Within DFT-LDA, ordered Mo₀.₅W₀.₅Fe₃Si₂ in I4/mmm, No. 139 (remark: doubtful: it includes the strain energy of another functional's geometry) is found to have a ΔH_mix relative to WFe₃Si₂ (P4/mmm) and MoFe₃Si₂ (P4/mmm) of -0.642 meV/atom.